{"formula": "cubic perovskite BZO", "case": "under biaxial strain of -1% in the (110) plane", "xc": "vdW-DF-C09", "direction-averaged hole mass m_h (harmonic mean) [m_0]": 1.157, "elastic strain energy [meV per atom]": 3.066, "half-trace of the in-plane stress tensor (compression negative) [GPa]": -3.387}
{"formula": "magnesium tetraboride", "sg": "Pnma, orthorhombic", "case": "under biaxial strain of +1.2% in the (100) plane", "xc": "PBEsol", "direction-averaged hole mass m_h (harmonic mean) [m_0]": 0.316, "elastic strain energy [meV per atom]": 2.667, "half-trace of the in-plane stress tensor (compression negative) [GPa]": 4.054}
{"formula": "KH₂PO₃S", "sg": "Cm, monoclinic", "case": "under biaxial strain of +2% in the (001) plane", "xc": "PBEsol", "remark": "doubtful", "direction-averaged hole mass m_h (harmonic mean) [m_0]": 7.113}
{"formula": "C₃H₃BrN₂O₃", "sg": "P2₁/m, monoclinic", "xc": "rVV10", "remark": "doubtful", "direction-averaged hole mass m_h (harmonic mean) [m_0]": 2.890}
{"formula": "AuGaS₂", "sg": "P4₂/m, tetragonal", "xc": "TASK", "remark": "doubtful", "direction-averaged hole mass m_h (harmonic mean) [m_0]": 1.460}
{"formula": "C₁₄H₈N₂Se₃", "sg": "Pca2₁, orthorhombic", "case": "pressure: 8 GPa", "xc": "LDA", "direction-averaged hole mass m_h (harmonic mean) [m_0]": 1.058}
{"formula": "SrSn2Te3", "sg": "P-3m1", "xc": "r2SCAN", "direction-averaged hole mass m_h (harmonic mean) [m_0]": 0.174, "Hill shear modulus [GPa]": 25.22, "isotropic Young's modulus in the Voigt–Reuss–Hill (VRH) scheme [GPa]": 62.62, "second-order elastic constant C11 [GPa]": 71.15, "second-order elastic constant C12 [GPa]": 17.96}
{"formula": "Ag₃VS₃Te", "sg": "R3m, rhombohedral", "xc": "r2SCAN", "direction-averaged hole mass m_h (harmonic mean) [m_0]": 0.684, "Hill shear modulus [GPa]": 9.46, "isotropic Young's modulus in the Voigt–Reuss–Hill (VRH) scheme [GPa]": 24.94, "second-order elastic constant C11 [GPa]": 40.25, "second-order elastic constant C12 [GPa]": 18.81}
{"formula": "MgSnSeTe", "sg": "P63mc", "xc": "GLLB-SC", "direction-averaged hole mass m_h (harmonic mean) [m_0]": 0.506}
{"formula": "Cd₅ZnSSe₅", "sg": "P3m1, trigonal", "xc": "PBEsol", "direction-averaged hole mass m_h (harmonic mean) [m_0]": 0.181}
{"formula": "Cd₇S₂Se₂Te₃", "sg": "R3m, rhombohedral", "xc": "r²SCAN-L", "direction-averaged hole mass m_h (harmonic mean) [m_0]": 0.272}
{"formula": "HgPbTe₂", "sg": "P6₃mc, hexagonal", "xc": "PBEsol", "direction-averaged hole mass m_h (harmonic mean) [m_0]": 0.436}
{"formula": "ordered BaAu₂SnSe₀.₅S₂.₅Te", "sg": "P1, triclinic", "case": "fixed Ba₂Ag₄Sn₂SeS₅Te₂ cell", "xc": "PBEsol", "direction-averaged hole mass m_h (harmonic mean) [m_0]": 1.060}
{"formula": "NaLa2TaO6", "sg": "P21/c", "xc": "r2SCAN", "remark": "doubtful", "direction-averaged hole mass m_h (harmonic mean) [m_0]": 3.184}
{"formula": "MgCuGaTe₃", "sg": "Cm, monoclinic", "xc": "LDA", "direction-averaged hole mass m_h (harmonic mean) [m_0]": 0.181}
{"formula": "BaSCl", "sg": "C2/m, monoclinic", "xc": "PBEsol", "remark": "doubtful", "direction-averaged hole mass m_h (harmonic mean) [m_0]": 2.430}
{"formula": "Au₂HgSiS₃Se", "sg": "Cm, monoclinic", "xc": "TM", "direction-averaged hole mass m_h (harmonic mean) [m_0]": 0.436}
{"formula": "YInMn₂O₇", "sg": "Imma, orthorhombic", "xc": "HSE06", "direction-averaged hole mass m_h (harmonic mean) [m_0]": 0.934, "maximum atom-resolved spin moment [μB]": 2.809}
{"formula": "XeC₂O₄F₂", "sg": "C2/m, monoclinic", "case": "pressure: 3 GPa", "xc": "SCAN+rVV10", "remark": "doubtful", "direction-averaged hole mass m_h (harmonic mean) [m_0]": 3.076}
{"formula": "C₂₀H₁₆", "sg": "P1̄, triclinic", "xc": "LDA", "remark": "doubtful", "direction-averaged hole mass m_h (harmonic mean) [m_0]": 3.244}
{"formula": "krypton", "sg": "Fm3̄m, cubic", "case": "pressure: 3 GPa", "xc": "PBEsol+D3", "direction-averaged hole mass m_h (harmonic mean) [m_0]": 1.124}
{"formula": "ordered Cs₂AuP₀.₅As₀.₅", "sg": "Amm2, orthorhombic", "xc": "PBEsol", "direction-averaged hole mass m_h (harmonic mean) [m_0]": 0.757, "Hill shear modulus [GPa]": 6.22, "isotropic Young's modulus in the Voigt–Reuss–Hill (VRH) scheme [GPa]": 16.78, "Poisson's ratio (Voigt–Reuss–Hill average)": 0.349, "v_L (polycrystal) [km/s]": 2.076}
{"formula": "HfGeN₂O", "sg": "Cc, monoclinic", "case": "under biaxial strain of -1% in the (001) plane", "xc": "PBEsol", "direction-averaged hole mass m_h (harmonic mean) [m_0]": 2.442, "elastic strain energy [meV per atom]": 1.866, "half-trace of the in-plane stress tensor (compression negative) [GPa]": -1.629}
{"formula": "carbon dioxide", "sg": "Pbcn, orthorhombic", "case": "pressure: 1.5 GPa", "xc": "r²SCAN-L", "remark": "doubtful", "direction-averaged hole mass m_h (harmonic mean) [m_0]": 3.017}
{"formula": "cassiterite (stannic oxide)", "case": "under biaxial strain of -1.5% in the (100) plane", "xc": "GLLB-SC", "direction-averaged hole mass m_h (harmonic mean) [m_0]": 1.614}
{"formula": "orthorhombic iodine", "xc": "LDA", "direction-averaged hole mass m_h (harmonic mean) [m_0]": 0.114}
{"formula": "Li₂AgAsI₆", "sg": "R3̄, rhombohedral", "xc": "r2SCAN", "direction-averaged hole mass m_h (harmonic mean) [m_0]": 0.592}
{"formula": "Mg3BeN2O", "sg": "P4/mmm", "xc": "HISS", "remark": "doubtful", "direction-averaged hole mass m_h (harmonic mean) [m_0]": 1.095}
{"formula": "LaZnGeI", "sg": "R3̄m, rhombohedral", "xc": "rev-vdW-DF2", "direction-averaged hole mass m_h (harmonic mean) [m_0]": 0.421}
{"formula": "LaTiNO2", "sg": "I212121", "case": "+3% biaxial strain in the (001) plane, other dimensions held", "xc": "r2SCAN", "remark": "doubtful", "direction-averaged hole mass m_h (harmonic mean) [m_0]": 1.004}
{"formula": "HgPb₃S₃Se", "sg": "R3m, rhombohedral", "xc": "r2SCAN", "direction-averaged hole mass m_h (harmonic mean) [m_0]": 0.568}
{"formula": "Cu2InGaO4", "sg": "R-3m", "xc": "optB88-vdW", "remark": "doubtful", "direction-averaged hole mass m_h (harmonic mean) [m_0]": 1.438}